formula  method  remark  shortest bond from adsorbate Rh to surface Rh [Å]  shortest bond from adsorbate C to surface Rh [Å]  longest C-C bond length within the adsorbate [Å]  longest Rh-C bond length within the adsorbate [Å]  Rh-H bond length within the adsorbate [Å]  C-H bond length within the adsorbate [Å]
Rh(cyclo[CH2CH2CHCHCH2CHCHCH])Cp adsorbed on Rh(111)  rev-vdW-DF2  a bond is so stretched that an adsorbate may be little more than its pieces  2.50  2.08  1.56  2.13  1.96  1.14